First-principles data

According to ωB97X-D3(BJ), the gas-phase protolysis of the antimony complex Sb(N(CH₃)₂)3 by HCl to give Sb(N(CH₃)₂)2Cl + HN(CH₃)₂ has a R_Sb–N (reacting bond in reactant 1) of 2.01 angstrom, a Mayer's bond order for the reacting antimony-nitrogen bond in the first-listed reactant of 0.89, a q(Sb) (Hirshfeld, reactant 1) of 0.45 e, an internuclear distance of the reacting H–Cl bond in the second reactant of 1.28 angstrom and a BO_Mayer(H–Cl) of the reacting bond in reactant 2 of 0.99.